{"compound": "4H-silicon carbide", "system": "rhenium-for-silicon substitution (Re(Si)), 4H polytype, charge 0, spin 1/2, on the hexagonal site of Si, about Cs symmetry, nucleus: Si with 4 C at 1.88 to 1.89 Å, 3.14 Å from the atom with the most spin, mean of 2 alike", "method": "DD-PBE0 on HSE06 geometries", "remark": "a mean over unlike nuclei or directions; the isotropic part lacks core polarization", "isotropic ²⁹Si hyperfine coupling a [MHz]": -11.5, "axial ²⁹Si hyperfine coupling b (A∥ = a + 2b) [MHz]": -1.33}
{"compound": "α-quartz SiO2", "space_group": "P3221", "system": "Hf on Si's site next to Sn on Si's site, charge -1, spin 1/2, about C1 symmetry, nucleus: Si with 4 O at 1.59 to 1.64 Å, 3.03 Å from the atom with the most spin", "method": "DD-PBE0 on HSE06 geometries", "remark": "a lower, rearranged state exists; the isotropic part lacks core polarization", "isotropic ²⁹Si hyperfine coupling a [MHz]": 9.51, "axial ²⁹Si hyperfine coupling b (A∥ = a + 2b) [MHz]": -0.47}
{"compound": "silicon (Si)", "system": "zinc–nickel defect pair (Zn(Si)–Ni(i)), charge 0, spin 1, about C3v symmetry, nucleus: Si with 4 Si at 2.36 Å, 5.99 Å from the atom with the most spin, mean of 6 alike", "method": "HSE06", "remark": "the ground state is unsure; the isotropic part lacks core polarization", "isotropic ²⁹Si hyperfine coupling a [MHz]": -6.72, "axial ²⁹Si hyperfine coupling b (A∥ = a + 2b) [MHz]": -1.32}
{"compound": "β-Si3N4", "space_group": "P63/m", "system": "Hf on Si's site next to Hf on Si's site, charge -1, spin 1/2, about C1 symmetry, nucleus: Si with 4 N at 1.67 to 1.77 Å, 3.07 Å from the atom with the most spin", "method": "PBEsol on HSE06 geometries", "remark": "the isotropic part lacks core polarization", "isotropic ²⁹Si hyperfine coupling a [MHz]": -19.6, "axial ²⁹Si hyperfine coupling b (A∥ = a + 2b) [MHz]": -1.77}
{"compound": "tetragonal hafnium silicate (HfSiO4)", "space_group": "I41/amd", "system": "lanthanum–hydrogen defect pair (La(Hf)–H(i)), charge -1, spin 1/2, about C1 symmetry, nucleus: Si with 4 O at 1.62 to 1.64 Å, 1.87 Å from the atom with the most spin", "method": "PBEsol on HSE06 geometries", "remark": "this charge is never the stable one; the isotropic part lacks core polarization", "isotropic ²⁹Si hyperfine coupling a [MHz]": 19.4, "axial ²⁹Si hyperfine coupling b (A∥ = a + 2b) [MHz]": -1.91}
{"compound": "gallium phosphide (GaP)", "system": "oxygen–silicon defect pair (O(P)–Si(Ga)), charge -1, spin 1/2, about C1 symmetry, nucleus: Si with 1 O at 1.60 Å and 3 P at 2.26 to 2.36 Å, part of the defect, 3.74 Å from the atom with the most spin", "method": "DD-PBE0 on HSE06 geometries", "remark": "this charge is never the stable one; rough, as it's sensitive to the k-mesh; the isotropic part lacks core polarization", "isotropic ²⁹Si hyperfine coupling a [MHz]": -8.35, "axial ²⁹Si hyperfine coupling b (A∥ = a + 2b) [MHz]": -0.26}
{"compound": "zinc-blende Si0.5Ge0.5", "system": "phosphorus–oxygen defect pair (P(Ge)–O(i)), an ordered alloy, charge 0, spin 1/2, about Cs symmetry, nucleus: Si with 4 Ge at 2.40 to 2.41 Å, 5.99 Å from the atom with the most spin, mean of 2 alike", "method": "DD-PBE0 on HSE06 geometries", "remark": "this charge is never the stable one; probably depends on the cell's size; sensitive to the k-mesh; the isotropic part lacks core polarization", "isotropic ²⁹Si hyperfine coupling a [MHz]": -19.7, "axial ²⁹Si hyperfine coupling b (A∥ = a + 2b) [MHz]": -0.84}
{"compound": "orthorhombic disilicon dinitride oxide (Si2N2O)", "space_group": "Cmc21", "system": "chromium-for-silicon substitution (Cr(Si)), charge +1, spin 1/2, about C1 symmetry, nucleus: Si with 1 O at 1.61 Å and 3 N at 1.71 to 1.77 Å, 3.02 Å from the atom with the most spin", "method": "PBEsol on HSE06 geometries", "remark": "the isotropic part lacks core polarization", "isotropic ²⁹Si hyperfine coupling a [MHz]": -33.0, "axial ²⁹Si hyperfine coupling b (A∥ = a + 2b) [MHz]": -2.49}